cyclo[CCHCHCHCHCH](ads) + O(ads) → cyclo[CCCHCHCHCH](ads) + OH(ads) on Mo(321) by harmonic transition-state theory on RPBE//rev-vdW-DF2 => log10 of the forward rate constant in s⁻¹ (200 °C, per site at unit coverages) 1.4, log10 of the forward rate constant in s⁻¹ (300 °C, per site at unit coverages) 3.5, log10 of the forward rate constant in s⁻¹ (400 °C, per site at unit coverages) 5.0, log10 of the backward rate constant in s⁻¹ (300 °C, per site at unit coverages) 3.5
*AlF3 → *AlF2 + *F over Ru(0001) by harmonic transition-state theory on r2SCAN+rVV10//rev-vdW-DF2 (remark: the same calculation in rev-vdW-DF2 missed its lab check on barriers) => log10 of the forward rate constant in s⁻¹ (200 °C) 2.3, log10 of the forward rate constant in s⁻¹ (300 °C) 4.3, log10 of the forward rate constant in s⁻¹ (400 °C) 5.7, log10 of the backward rate constant in s⁻¹ (300 °C, per site at unit coverages) 11.6, log10 of the reaction probability per collision from the gas (300 °C) 0.0